Simulation summary

* YScGeSiO7 (P1): DFT-PBE (remark: doubtful) hole effective mass (harmonic mean over directions) 2.463 mₑ
* TiMo₇ (Cmmm), Nb incorporated on the Mo sublattice (site 1 of 4), 3.57% Nb doping: DFT (r2SCAN) electronic density of states near the Fermi level (within about 0.4 eV) 0.548 states/eV per atom
* Al₂Cu, (100)-oriented film, ~13 Å thick: DFT-PBEsol electron work function 4.3 eV
* IrRh₄Al₅ (P4/m), neutral antisite Ir on the Rh sublattice, 30-atom cell, μi = μi(pure element): PET-OMat-S (machine-learned potential) formation energy 0.2 eV
* Au₄Ag(0 0 1) (Immm), 22.1 Å slab: DFT-PBE electron work function 4.9 eV
* CaPd₂Si₂ (I4/mmm): MACE-MPA-0 (machine-learned potential) volume 18 Å3/atom
* TiCoNiSi₆ (P3m1), neutral antisite Ni on the Co sublattice, cell size N_atoms = 36: DFT-PBEsol electronic density of states near the Fermi level (within about 0.4 eV) 0.274 states/eV per atom
* ordered Cd₀.₂Zn₀.₈S (Cm), neutral vacancy on the S sublattice (site 1 of 5), 30-atom cell, μi = μi(pure element): vdW-DF-cx (remark: doubtful: it includes the strain energy of another functional's geometry) formation energy 2.3 eV
* In₂CTe (R3m): DFT-PBE (remark: doubtful) Voigt–Reuss–Hill shear modulus 20.11 GPa, modulus of elasticity (Hill average) 52.68 GPa, elastic stiffness c11 98.42 GPa, elastic stiffness c12 34.48 GPa, elastic stiffness c13 19.48 GPa, elastic stiffness c33 77.74 GPa
* ordered HfSSe₀.₅Te₀.₅ (Pm), neutral interstitial F, cell size N_atoms = 24: SCAN electronic density of states near the Fermi level (within about 0.4 eV) 0.157 states/eV per atom
* Mg₅HgSSe₅ (Cm): HSE06@PBE calculated band gap 2.5 eV
* NaLi₂Ga₃S₃Se₃ (P31m): MACE-MPA-0 (machine-learned potential) bulk modulus B0 46 GPa
* KCaCO₃F, (112̄0)-oriented film, approx. thickness 8 Å, Se instead of the outermost O: DFT-PBE ionization potential (IP) 4.8 eV
* ordered In₀.₅Ga₀.₅S₀.₅Se₀.₅ (R3m): PBE+D3(BJ) E_form -0.6 eV/atom
* ordered HfS₀.₅SeTe₀.₅ (Pm), 2D sheet, 1L: DFT (LDA) (remark: doubtful) electronic density of states near the Fermi level (within about 0.2 eV) 0.116 states/eV per atom
* Bi3Se4 (R-3m), P substituting for Se (6-fold site), 6.25% P: revTPSS (remark: doubtful) electronic density of states near the Fermi level (within about 0.4 eV) 0.286 states/eV per atom
* alpha-cristobalite silica(0 0 1) (P4₁2₁2), 7.1 Å slab: HSE06@PBE ionization potential (IP) 9.5 eV; vs expt.: SiO2 (amorphous): ionisation energy = 9.4 eV
* Bi2Sb2Te5Se (Cm), (010) surface, 6.4 Å film: DFT (LDA) (remark: doubtful: it includes the strain energy of another functional's geometry) surface formation energy 0.5 J/m^2
* Ni₃Au₂(101̄1) (R3̄m), 9.4 Å slab: DFT-PBEsol surface formation energy 1.5 J/m^2
* ordered Ge₀.₅Si₀.₅O₂(1 0 0) (P4̄2₁m), 4.3 Å slab: DFT-PBE electron affinity 5.3 eV
* HfTaRu₂O₈ (C2/m): DFT (r2SCAN) net magnetization 0.2 μB/atom
* ordered Ta₀.₅Nb₀.₅P (Pc): PET-OMat-S (machine-learned potential) E_form -1.0 eV/atom
* ZB gallium arsenide(1 1 0), 10.2 Å slab: PET-MAD-S 1.6 (machine-learned potential) surface formation energy 0.7 J/m^2; vs expt.: surface energy = 0.73 J/m² (single crystal, (110) face, indentation bend fracture)
* TaWC (P3m1), (11-20) surface, 7.7 Å film: DFT-PBE electronic density of states near the Fermi level (within about 0.2 eV) 0.711 states/eV per atom
* CaBi₂ (Cmcm): MACE-MPA-0 (machine-learned potential) E_form -0.6 eV/atom
* ordered W₀.₅Mo₀.₅Se₂, 2D sheet: DFT-PBEsol a-axis lattice constant 3.269 Å, b-axis lattice constant 5.663 Å, average nearest-neighbor distance ⟨dNN⟩ 2.518 Å, vertical distance between the top and bottom atoms 3.338 Å, mean nearest-neighbour (NN) distance of selenium for a coordination number of 3 2.519 Å
* indium monoselenide (InSe) (R3m), 2D sheet, layer count 2: PBEsol+D3(BJ) ionization potential (IP) 5.5 eV
* ordered Ga₀.₅Al₀.₅P₀.₅Sb₀.₅ (R3m), Ge incorporated on the Sb sublattice, 14.3% Ge doping: DFT-PBEsol electronic density of states near the Fermi level (within about 0.4 eV) 0.121 states/eV per atom
* ordered In₀.₅Al₀.₅MnGe (P4mm), Si incorporated on the Ge sublattice (next to 1 Al, 4 In and 4 Mn), 12.5% Si doping: DFT (LDA) electronic density of states near the Fermi level (within about 0.4 eV) 0.622 states/eV per atom, DOS spin polarization near EF -17.99 %, M_tot per cell 16.35 μB, maximum spin magnetic moment on a single atom 2.202 μB
* InGaAsN (I212121): revPBE (remark: doubtful: it includes the strain energy of another functional's geometry) enthalpy of mixing ΔH_mix from the P4̄m2 end members InGaAs₂ and InGaN₂ 131.7 meV/atom
* Ti₃MoCN(0 1 0) (Imm2), 6.3 Å slab: DFT-PBEsol electron work function 3.6 eV
* aluminum antimonide (AlSb), 2D sheet: DFT-PBEsol a-axis lattice constant 3.414 Å, vertical distance between the top and bottom atoms 5.960 Å